DFT results

(0001) surface of α-Al<sub>2</sub>O<sub>3</sub>, hydroxylated with 15.3 bridging OH per nm², reaction O-H* + (O)2Ta(NMe2)3* → (O)3Ta(NMe2)2* + HNMe2 (later ligand exchange; following O-H* + Ta(NMe2)5 → O-Ta(NMe2)4* + HNMe2 and then O-H* + O-Ta(NMe2)4* → (O)2Ta(NMe2)3* + HNMe2; the grafted Ta is bonded to two O and one OH of the surface), 1.37 nm² cell
functional: rev-vdW-DF2//r2SCAN+rVV10
remark: r2SCAN+rVV10 missed its lab check on barriers; the path ends above the lowest product, and the step's own rise may be far lower
overall barrier height including desorption, max(E<sub>j</sub> − E<sub>i</sub>) over all states i and later states j: 1.88 eV

inward diffusion of F at the Sc-terminated ScSi(010) surface, axes c < a < b, 1.7 F atoms/nm², from its most stable site on the surface to that up to 2.15 Å deep
functional: rev-vdW-DF2
remark: not checked against measurements; the saddle leads to a state with a displaced host atom
overall activation barrier E<sub>a</sub> (not ZPE-corrected): 3.57 eV
ZPE-corrected barrier minus uncorrected barrier: 0 eV
kinetic prefactor (300 °C): 2.3e+12 s⁻¹

outward hopping of atomic F at the Cu(100) facet, 1.7 F atoms/nm², from its most stable site 2.15 to 4.3 Å deep to that on the surface
functional: BEEF-vdW on rescaled rev-vdW-DF2 geometries
remark: not checked against measurements; a lower route may have been missed; the saddle leads to a state with a displaced host atom
overall activation barrier E<sub>a</sub> (not ZPE-corrected): 0.03 eV

α-AlF3(11-20), ligand transfer F* + B(CH3)3 → CH3* + BF(CH3)2, which hands CH3 to a top Al atom (originally bonded to 5 F), 1.39 nm² cell
functional: ωB97M-V//r2SCAN+rVV10
remark: r2SCAN+rVV10 missed its lab check on barriers; a more strongly bound state lies off this path
highest overall barrier between any state and a later state, with the desorption step counted: 0.86 eV

β-ZrF4(100), ligand transfer F* + Al(CH3)3 → CH3* + AlF(CH3)2, which hands CH3 to a top Zr atom (originally bonded to 6 F), 1.54 nm² cell
functional: rev-vdW-DF2//r2SCAN+rVV10
remark: r2SCAN+rVV10 missed its lab check on barriers; a higher saddle may lie on the way; a lower path may exist; a more strongly bound state lies off this path
highest overall barrier between any state and a later state, with the desorption step counted: 1.61 eV

migration of the Si atom deeper into Rh at its (111) surface, 1.8 Si atoms/nm², from its most stable site on the surface to that 2.15 to 4.3 Å deep
functional: rev-vdW-DF2
remark: not checked against measurements; the saddle leads to a state with a displaced host atom
overall activation barrier E<sub>a</sub> (not ZPE-corrected): 3.28 eV
ZPE-corrected barrier minus uncorrected barrier: 0 eV

inward diffusion of O at the Ru(10-11) surface, the most weakly bound atom of an adsorbed layer of 10.6 O atoms/nm² (7 per cell), with the others left on the surface, from its most stable site up to 2.15 Å deep to that 2.15 to 4.3 Å deep
functional: RPBE on rescaled rev-vdW-DF2 geometries
remark: not checked against measurements; a host atom moved far off its site
overall activation barrier E<sub>a</sub> (not ZPE-corrected): 1.95 eV

out-diffusion of H at the C54-TiSi<sub>2</sub>(131) surface terminated by both Si and Ti, axes a < b < c, 1.4 H atoms/nm², from its most stable site 2.15 to 4.3 Å deep to that up to 2.15 Å deep
functional: BEEF-vdW on rescaled rev-vdW-DF2 geometries
remark: not checked against measurements
overall activation barrier E<sub>a</sub> (not ZPE-corrected): 0.38 eV